Computed values

r2SCAN gives HfO₂ in the polar orthorhombic Pca2_1 phase (film orientation (001), biaxial strain +2%, switching mode uniform, path via Pbcm with O through the cation planes) (remark: not checked against measurements) a transition-state energy for polarization switching, relative to the initial polar state of 190.6 meV per formula unit and a ½ΔP on switching, c-axis component of 72.8 μC cm⁻².
r2SCAN predicts that lanthanum- and gallium-doped Pca2_1 ZrO₂ with the two dopants on 3.12% and 3.12% of the cation sites respectively and 1.56% of the O sites vacant for charge compensation (no applied stress, one quasirandom Zr₃₀LaGaO₆₃ supercell, single-domain homogeneous reversal by way of the T phase (P4_2/nmc)) (remark: not checked against measurements) has a transition-state energy for polarization switching, relative to the initial polar state of 22.5 meV per formula unit, an energy of the polarization-reversed state with respect to the starting state, for a fixed dopant arrangement of 16.6 meV per formula unit and a ½ΔP on switching, c-axis component of 45.3 μC cm⁻².
r2SCAN+rVV10 predicts that polar orthorhombic ZrO₂ with Ge substituting for 6.25% of the cations (Zr₃₀Ge₂O₆₄ SQS (one configuration), (111) film strained biaxially by +1%, collective polarization reversal, anions crossing the cation planes, Pbcm-mediated) (remark: not checked against measurements) has a transition-state energy for polarization switching, relative to the initial polar state of 167.8 meV per formula unit, an energy of the polarization-reversed state with respect to the starting state, for a fixed dopant arrangement of 5.1 meV per formula unit, a ½ΔP on switching, c-axis component of 79.1 μC cm⁻² and a P_s (⊥ film plane) of 45.7 μC cm⁻².
r2SCAN+rVV10 gives polar o-HfO₂ co-doped with cation-site V (6.25%) and anion-site N (3.12%) (stress-free boundary conditions, one quasirandom Hf₃₀V₂O₆₂N₂ simulation cell, whole-cell polarization switching that swaps polar and spacer layers) (remark: not checked against measurements) a transition-state energy for polarization switching, relative to the initial polar state of 64.1 meV per formula unit, an energy of the polarization-reversed state with respect to the starting state, for a fixed dopant arrangement of 21.2 meV per formula unit and a ½ΔP on switching, c-axis component of 48.1 μC cm⁻².
r2SCAN+rVV10 gives N-doped Pca2₁ HfO₂ with N substituting on 6.25% of the anion sublattice and compensating O vacancies on 3.12% of O sites (mechanically free, Hf₃₂O₅₈N₄ cell, lowest of the unconstrained pathways found for reversing the polarization of 32 formula units) (remark: not checked against measurements) a transition-state energy for polarization switching, relative to the initial polar state of 31.3 meV per formula unit.
HSE06 on r2SCAN+rVV10 geometries predicts that wurtzite-type GaN with magnesium substituted on 12.5% and silicon on 12.5% of the cation sites (zero stress, single Ga₃₆Mg₆Si₆N₄₈ SQS, lowest-energy unconstrained switching path found, 48 f.u. reversed) (remark: not checked against measurements) has a transition-state energy for polarization switching, relative to the initial polar state of 89.0 meV per formula unit.
HSE06 on r2SCAN+rVV10 geometries predicts that wurtzite AlN with 33.3% Sc on the cation sublattice ((0001) epitaxial film, +2% biaxial strain, alloy modeled by one Al₃₂Sc₁₆N₄₈ SQS, polarization reversal of 48 formula units along the lowest path found without constraints) (remark: not checked against measurements) has a transition-state energy for polarization switching, relative to the initial polar state of 50.8 meV per formula unit.
HSE06 on r2SCAN+rVV10 geometries gives polar orthorhombic (Pca21) ZrO2 with Y on 3.12% of the cation sites and Nb on 3.12% of the cation sites (stress-free, one quasi-random Zr30YNbO64 cell, uniform polarization reversal through the tetragonal structure) (remark: not checked against measurements) a transition-state energy for polarization switching, relative to the initial polar state of 35.4 meV per formula unit.
r2SCAN+rVV10 gives Ni-substituted polar orthorhombic Hf₀.₅Zr₀.₅O₂ with Ni on 6.25% of cation sites and 3.12% of the O sites vacant to compensate it (zero stress, single Hf₁₅Zr₁₅Ni₂O₆₂ SQS, lowest-energy unconstrained switching path found, 32 f.u. reversed) (remark: not checked against measurements; an electronic state is unsure) a transition-state energy for polarization switching, relative to the initial polar state of 33.0 meV per formula unit.
LDA predicts that Sc-substituted polar orthorhombic Hf₀.₅Zr₀.₅O₂ with Sc on 6.25% of cation sites, having compensating vacancies on 1.56% and uncompensated vacancies on 3.12% of its O sites (no applied stress, one quasirandom Hf₁₅Zr₁₅Sc₂O₆₁ supercell, single-domain homogeneous reversal by way of the T phase (P4_2/nmc)) (remark: not checked against measurements) has a transition-state energy for polarization switching, relative to the initial polar state of 43.1 meV per formula unit, an energy of the polarization-reversed state with respect to the starting state, for a fixed dopant arrangement of 11.5 meV per formula unit and a ½ΔP on switching, c-axis component of 52.7 μC cm⁻².
PBEsol gives wurtzite AlN with In on 16.7% of the cation sites ((0001) film at -1% biaxial strain, one quasi-random Al40In8N48 cell, uniform polarization reversal through the layered hexagonal structure) (remark: not checked against measurements) a transition-state energy for polarization switching, relative to the initial polar state of 549.7 meV per formula unit, an energy of the polarization-reversed state with respect to the starting state, for a fixed dopant arrangement of 0.3 meV per formula unit and a ½ΔP on switching, c-axis component of 134.6 μC cm⁻².
r2SCAN+rVV10 gives wurtzite GaN with Zn on 12.5% of the cation sites and Zr on 12.5% of the cation sites (stress-free, one quasi-random Ga36Zn6Zr6N48 cell, lowest unconstrained path found for polarization reversal in 48 formula units) (remark: not checked against measurements) a transition-state energy for polarization switching, relative to the initial polar state of 92.2 meV per formula unit.
r2SCAN+rVV10 predicts that polar o-HfO₂ co-doped with cation-site La (3.12%) and anion-site F (1.56%) (stress-free boundary conditions, one quasirandom Hf₃₁LaO₆₃F simulation cell, whole-cell polarization switching that swaps polar and spacer layers) (remark: not checked against measurements) has a transition-state energy for polarization switching, relative to the initial polar state of 88.6 meV per formula unit, an energy of the polarization-reversed state with respect to the starting state, for a fixed dopant arrangement of 13.5 meV per formula unit and a ½ΔP on switching, c-axis component of 52.1 μC cm⁻².
r2SCAN+rVV10 predicts that wurtzite Al₀.₆₇Sc₀.₃₃N with Be on 8.33% of the cation sites and O on 8.33% of the anion sites (cell relaxed to zero stress, single Al₂₈Sc₁₆Be₄N₄₄O₄ SQS, all units switched together via the layered hexagonal phase) (remark: not checked against measurements) has a transition-state energy for polarization switching, relative to the initial polar state of 90.9 meV per formula unit, an energy of the polarization-reversed state with respect to the starting state, for a fixed dopant arrangement of 4.7 meV per formula unit and a ½ΔP on switching, c-axis component of 103.4 μC cm⁻².
LDA gives polar orthorhombic Hf₀.₅Zr₀.₅O₂ with Ti substituting for 9.38% of the cations (no applied stress, one quasirandom Zr₁₅Hf₁₄Ti₃O₆₄ supercell, single-domain homogeneous reversal by way of the T phase (P4_2/nmc)) (remark: not checked against measurements) a transition-state energy for polarization switching, relative to the initial polar state of 53.0 meV per formula unit, an energy of the polarization-reversed state with respect to the starting state, for a fixed dopant arrangement of 3.3 meV per formula unit and a ½ΔP on switching, c-axis component of 56.9 μC cm⁻².
LDA gives wurtzite Al₀.₆₇Sc₀.₃₃N with 16.7% La on the cation sublattice (cell relaxed to zero stress, single Al₂₄Sc₁₆La₈N₄₈ SQS, all units switched together via the layered hexagonal phase) (remark: not checked against measurements) a transition-state energy for polarization switching, relative to the initial polar state of 112.9 meV per formula unit, an energy of the polarization-reversed state with respect to the starting state, for a fixed dopant arrangement of 2.5 meV per formula unit and a ½ΔP on switching, c-axis component of 95.2 μC cm⁻².
r2SCAN+rVV10 predicts that wurtzite AlN with Mg on 8.33% of the cation sites and O on 8.33% of the anion sites (zero stress, single Al₄₄Mg₄N₄₄O₄ SQS, lowest-energy unconstrained switching path found, 48 f.u. reversed) (remark: not checked against measurements) has a transition-state energy for polarization switching, relative to the initial polar state of 80.8 meV per formula unit.
HSE06 on r2SCAN+rVV10 geometries predicts that polar orthorhombic ZrO₂ with Si substituting for 6.25% of the cations (zero stress, single Zr₃₀Si₂O₆₄ SQS, lowest-energy unconstrained switching path found, 32 f.u. reversed) (remark: not checked against measurements; the path passes a structure below both polar states) has a transition-state energy for polarization switching, relative to the initial polar state of 4.5 meV per formula unit.
LDA gives polar orthorhombic (Pca21) ZrO2 with Sr on 3.12% of the cation sites and compensating vacancies on 1.56% of the O sites ((111) film at +2% biaxial strain, one quasi-random Zr31SrO63 cell, lowest unconstrained path found for polarization reversal in 32 formula units) (remark: not checked against measurements) a transition-state energy for polarization switching, relative to the initial polar state of 23.8 meV per formula unit.
HSE06 on r2SCAN+rVV10 geometries gives wurtzite GaN with 2.08% B on the cation sublattice (zero stress, single Ga₄₇BN₄₈ SQS, lowest-energy unconstrained switching path found, 48 f.u. reversed) (remark: not checked against measurements) a transition-state energy for polarization switching, relative to the initial polar state of 110.1 meV per formula unit.
LDA gives Mg-substituted polar orthorhombic HfO₂ with Mg on 3.12% of cation sites and 1.56% of the O sites vacant to compensate it (Hf₃₁MgO₆₃ SQS (one configuration), (111) film strained biaxially by +2%, collective polarization reversal, anions crossing the cation planes, Pbcm-mediated) (remark: not checked against measurements) a transition-state energy for polarization switching, relative to the initial polar state of 166.9 meV per formula unit, an energy of the polarization-reversed state with respect to the starting state, for a fixed dopant arrangement of -1.4 meV per formula unit and a ½ΔP on switching, c-axis component of 69.3 μC cm⁻².
r2SCAN gives wurtzite-type AlN with calcium substituted on 8.33% and silicon on 8.33% of the cation sites ((0001) epitaxial film, 0% biaxial strain, alloy modeled by one Al₄₀Ca₄Si₄N₄₈ SQS, polarization reversal of 48 formula units along the lowest path found without constraints) (remark: not checked against measurements) a transition-state energy for polarization switching, relative to the initial polar state of 77.3 meV per formula unit.
PBEsol gives polar orthorhombic (Pca21) Hf0.5Zr0.5O2 with Y on 6.25% of the cation sites, compensating vacancies on 1.56% of the O sites and uncompensated vacancies on 3.12% of the O sites (stress-free, one quasi-random Hf15Zr15Y2O61 cell, uniform polarization reversal with the polar and spacer layers swapping roles) (remark: not checked against measurements; the saddle didn't fully converge; an electronic state is unsure) a transition-state energy for polarization switching, relative to the initial polar state of 38.4 meV per formula unit.
r2SCAN predicts that polar orthorhombic (Pca21) Hf0.25Zr0.75O2 with uncompensated vacancies on 4.69% of the O sites (stress-free, one quasi-random Zr24Hf8O61 cell, uniform polarization reversal through the tetragonal structure) (remark: not checked against measurements) has a transition-state energy for polarization switching, relative to the initial polar state of 49.7 meV per formula unit, an energy of the polarization-reversed state with respect to the starting state, for a fixed dopant arrangement of 0.6 meV per formula unit and a ½ΔP on switching, c-axis component of 54.5 μC cm⁻².
PBEsol gives wurtzite AlN alloyed with La at 8.33% of cation sites, with La filling contiguous (0001) planes in turn (zero stress, Al₄₄La₄N₄₈ supercell, homogeneous polarization switching via the layered hexagonal phase) (remark: not checked against measurements) a transition-state energy for polarization switching, relative to the initial polar state of 257.7 meV per formula unit, an energy of the polarization-reversed state with respect to the starting state, for a fixed dopant arrangement of 0.0 meV per formula unit and a ½ΔP on switching, c-axis component of 126.3 μC cm⁻².
HSE06 on r2SCAN+rVV10 geometries predicts that wurtzite AlN with 33.3% Lu on the cation sublattice (+3% biaxially strained (0001) film, disorder represented by a single Al₃₂Lu₁₆N₄₈ SQS, concerted polarization flip through the flat-layered hexagonal structure) (remark: not checked against measurements) has a transition-state energy for polarization switching, relative to the initial polar state of 171.3 meV per formula unit.
LDA gives polar orthorhombic (Pca2_1) ZrO₂, Mo on 12.5% of cation sites, compensating cation vacancies on 6.25% of cation sites (no applied stress, one quasirandom Zr₂₆Mo₄O₆₄ supercell, single-domain homogeneous reversal by way of the T phase (P4_2/nmc)) (remark: not checked against measurements; the tetragonal structure is distorted) a transition-state energy for polarization switching, relative to the initial polar state of 89.5 meV per formula unit, an energy of the polarization-reversed state with respect to the starting state, for a fixed dopant arrangement of 35.0 meV per formula unit and a ½ΔP on switching, c-axis component of 54.9 μC cm⁻².
r2SCAN predicts that polar o-HfO₂ co-doped on the cation sublattice with La (6.25%) and Nb (6.25%) (no applied stress, one quasirandom Hf₂₈La₂Nb₂O₆₄ supercell, single-domain homogeneous reversal by way of the T phase (P4_2/nmc)) (remark: not checked against measurements; the tetragonal structure is distorted) has a transition-state energy for polarization switching, relative to the initial polar state of 51.8 meV per formula unit, an energy of the polarization-reversed state with respect to the starting state, for a fixed dopant arrangement of -5.5 meV per formula unit and a ½ΔP on switching, c-axis component of 49.9 μC cm⁻².
r2SCAN+rVV10 gives Gd-substituted polar orthorhombic ZrO₂ with Gd on 6.25% of cation sites and 1.56% of the O sites vacant to compensate it ((001) epitaxial film, -1% biaxial strain, alloy modeled by one Zr₃₀Gd₂O₆₃ SQS, polarization reversal of 32 formula units along the lowest path found without constraints) (remark: not checked against measurements) a transition-state energy for polarization switching, relative to the initial polar state of 18.9 meV per formula unit.
PBEsol predicts that Sm-substituted polar orthorhombic HfO₂ with Sm on 6.25% of cation sites and 1.56% of the O sites vacant to compensate it (stress-free boundary conditions, one quasirandom Hf₃₀Sm₂O₆₃ simulation cell, whole-cell polarization switching that swaps polar and spacer layers) (remark: not checked against measurements; another path to the same state is lower) has a transition-state energy for polarization switching, relative to the initial polar state of 87.5 meV per formula unit.
r2SCAN+rVV10 predicts that Ca-substituted polar orthorhombic Hf₀.₅Zr₀.₅O₂ with Ca on 3.12% of cation sites and 1.56% of the O sites vacant to compensate it ((001)-oriented film at -1% epitaxial strain, biaxial, one Zr₁₆Hf₁₅CaO₆₃ special quasirandom structure, uniform switching through the t-phase) (remark: not checked against measurements) has a transition-state energy for polarization switching, relative to the initial polar state of 50.3 meV per formula unit, an energy of the polarization-reversed state with respect to the starting state, for a fixed dopant arrangement of 19.4 meV per formula unit and a ½ΔP on switching, c-axis component of 51.7 μC cm⁻².
r2SCAN+rVV10 predicts that Ba-substituted polar orthorhombic HfO₂ with Ba on 3.12% of cation sites and 1.56% of the O sites vacant to compensate it ((111) epitaxial film, -1% biaxial strain, alloy modeled by one Hf₃₁BaO₆₃ SQS, polarization reversal of 32 formula units along the lowest path found without constraints) (remark: not checked against measurements) has a transition-state energy for polarization switching, relative to the initial polar state of 40.4 meV per formula unit.